First-principles data

Q: What does r²SCAN ΔSCF on r²SCAN+rVV10 geometries give for a surface Pd atom (bonded to H and 9 Pd, and to Si of the adsorbate; 0.1 Å above the adsorbate-free surface's top heavy atom; one of 3 alike) beside reacted SiH3(NiPr2) (split into C6H14NSi (on Pd) and 3 × H (on Pd)) on bare Pd(111) (coverage 0.95 per nm²) (remark: its lab check passed, but had no case like this; other products may be lower)?
A: The Pd 3d5/2 binding energy (referenced to the Fermi level, calibrated to one measured line) is 336.07 eV, the XPS chemical shift of Pd 3d5/2 from the substrate component is 0.98 eV, the initial-state contribution to the substrate-referenced palladium 3d5/2 binding-energy shift is 0.38 eV and the Pd 3d5/2 final-state shift vs. the substrate line is 0.60 eV.